DFT results

When the elementary step CH$_{3}$C* + O* → CH$_{2}$C* + OH* on Ru(10-11) is calculated with rev-vdW-DF2 (remark: not checked against measurements), the reaction energy with each species adsorbed separately is 0.64 eV.